Task: estimate the r²SCAN+D3(BJ) result for CuLa2O6Y [P2/m, no. 10] (remark: doubtful: it includes the strain energy of another functional's geometry).
Answer: energy relative to the composition-weighted average of La3CuO6 and Y3CuO6 in their P2/m forms 37.83 meV atom⁻¹